PtNi₂Co (space group No. 123)
functional: r2SCAN
formation energy from the elements: -0.09 eV/atom

Mn3GaN (space group R-3m)
functional: PBE
formation energy from the elements: -0.28 eV/atom

Sn₂Ca₆Ge (space group No. 189)
functional: r2SCAN
formation energy from the elements: -0.72 eV/atom

Ti₂CsSe₂ (space group No. 139)
functional: r2SCAN
formation energy from the elements: -1.13 eV/atom